Task: estimate the r²SCAN result for a cadmium atom occupying a tin lattice site in CrRu2Sn (space group R-3m) (substituted fraction x = 1/8).
Answer: lattice constant a 4.378 Å, c-axis length 10.71 Å, average distance from the dopant site to its 8 nearest neighbors 2.705 Å and relative change in volume per atom 0.010 %